[r2SCAN+rVV10] O2/Al(111), clean surface, coverage 0.91 per nm², reacted: split into 2 × O (on Al), 1 O-O bond opened: shortest O(adsorbate)-Al(surface) bond length = 1.82 Å